Calculated properties

Q: What does hybrid DFT (HSE06) give for MoSnS₄ (space group P6̄m2, #187)?
A: The calculated energy band gap is 0.5 eV.

Q: What does DFT-PBE give for ordered AlAs₀.₇₅Sb₀.₂₅ (space group Cm, #8) (under biaxial strain of -0.5% in the (010) plane)?
A: The CBM effective mass is 0.11 m0.

Task: estimate the DFT-PBE result for Li₂Mg₄PtNi (space group R3̄m, #166).
Answer: unit cell dimension a 4.520 Å, lattice parameter c 22.12 Å, mass density 4.645 g/cm3 and nearest-neighbor distance averaged over all atoms 2.747 Å

Q: What does DFT-PBEsol give for Sc₂Hf₃C₄P (space group R3m, #160)?
A: The cell volume per atom is 13 A^3/atom.

Q: What does DFT (r2SCAN) give for TiTa (space group P3̄m1, #164)?
A: The formation energy per atom is 0.2 eV atom⁻¹.

Task: estimate the WC result for In₂ScAlO₆ (space group R3̄, #148).
Answer: calculated energy band gap 2.3 eV

Q: What does DFT-PBE give for Y2Ru2GeSi (space group Pmn21) (+1.5% uniaxial strain along [100])?
A: The cell volume per atom is 19 A^3/atom.

Q: What does DFT-PBE give for GeSi₅ (space group P3m1, #156) (under 4 GPa)?
A: The cell volume per atom is 20 A^3/atom.

Q: What does DFT-PBE give for BaZn₂CTe (space group P3m1, #156)?
A: The c44 is 25.81 GPa, the Poisson's ratio (Hill) is 0.341, the longitudinal sound speed in the polycrystalline material is 3.517 km s⁻¹, the speed of sound (shear waves, polycrystal) is 1.726 km s⁻¹ and the Debye temperature Θ_D from the average sound velocity is 203.6 K.

Task: estimate the r²SCAN+D4 result for GaB7N8 (space group Imm2) (at 1.5 GPa).
Answer: calculated min. direct gap 2.116 eV

Task: estimate the rev-vdW-DF2 result for a 2D slab of BO₂N (uniaxially strained in-plane by +1%, normal to a shortest lattice vector, remaining dimensions unchanged).
Answer: lowest optical-branch frequency at the BZ center (negative for an imaginary mode) 190.8 cm⁻¹

Q: What does DFT (LDA) give for Co₂Ag₃Cu₁₁ (space group P3m1, #156) ([0001] axis strained uniaxially by -0.8%)?
A: The mean transverse normal strain is 0.220 %.